Computed values

[r2SCAN on r2SCAN+rVV10 geometries] adsorbate-free β-Si3N4(0001), Si atom (in SiH2; bonded to 2 H, and to N and Si of the surface) of reacted Si2H6 (split into SiH2 (on N and Si), H (on Si) and SiH3 (on N and Si)), at a coverage of 0.67/nm² (remark: the surface is metastable, as it has a lower form; other products may be lower): Bader charge of Si (ground state) = 2.21 e, Bader charge of Si (with the core hole, counting its charge) = 1.22 e, adsorbate's gain of Bader electrons with the core hole (which overstates the charge transfer) = 1.17